1. Sb_4 cluster adsorbed on Ir(111), putative global minimum, unreacted with the surface: GGA-PBEsol (remark: the same calculation in r2SCAN+rVV10 missed its lab check) binding energy per atom against isolated adatoms (positive if bound) -0.12 eV, energy to detach one atom as an isolated adatom -0.25 eV, binding energy per atom against free atoms (positive if bound) 4.85 eV, energy to split into adsorbed clusters of 2 and 2 atoms -0.35 eV
2. amorphous 2:1:2 indium-gallium-zinc oxide, Zn atom (bonded to 4 O; 3.62 Å from the defect) at two interstitial H from a split H2 (charge 0; as one H on metal and a hydroxyl; the metals nearest to either H are Zn at 1.6 Å, In at 2.7 Å, In at 2.8 Å, Zn at 2.8 Å and In at 3.1 Å): r2SCAN meta-GGA (remark: not checked against measurements; a learned potential made the glass; with the core hole its sign may differ) initial-state Zn 1s binding-energy shift (relative to its element's mean in the defect-free film) -0.14 eV, initial-state Zn 1s binding-energy shift (relative to the same atom without the defect) -0.11 eV
3. H-passivated Si(110) (one H per top-layer Si) after substitution of F for H at 9.6 nm⁻², recoil ejection of SiF from the surface, SiF with 3 Si-Si bonds to the surface given 8.71 eV of translational energy straight out along the normal, its Si starting 1.34 Å under the highest atom, single run in a 1.25 nm² cell at 0 K: r2SCAN molecular dynamics kinetic energy of the SiF along the normal (at 109.71 fs) 0.62 eV, kinetic energy of the SiF along the normal (at 142.41 fs) 0.51 eV
4. V2AlC (P63/mmc), O trapped at a vacancy of Al, O next to 2 Al and 2 V: r2SCAN meta-GGA vibrational energy ħω of O in the fixed host (lowest of three modes) 48 meV, vibrational energy ħω of O in the fixed host (middle of three modes) 49 meV, vibrational energy ħω of O in the fixed host (highest of three modes) 72 meV